{"formula": "Br-substituted m-WO3(001), initially bare, with 2.8 O per nm² removed and 2 Br added for each", "case": "1.08 nm² cell", "xc": "r2SCAN+rVV10", "remark": "from a provisional projection", "back-bond strength as mean ICOHP before modification, W–O bonds that stay intact at surface W bonding to 1 added Br [eV]": -6.62, "ICOHP_avg,after of retained W–O back bonds for surface W coordinated by 1 added Br [eV]": -6.83}
{"formula": "initially bare anatase TiO2(001), after adsorbing 10.9 HCl per nm²", "case": "1.28 nm² cell", "xc": "r2SCAN+rVV10", "remark": "a rebuilt layer, which a real surface needn't reach; from a provisional projection; the starting surface has a lower form", "back-bond strength as mean ICOHP before modification, Ti–O bonds that stay intact at surface Ti bonding to 1 added Cl [eV]": -4.51, "ICOHP_avg,after of retained Ti–O back bonds for surface Ti coordinated by 1 added Cl [eV]": -4.57}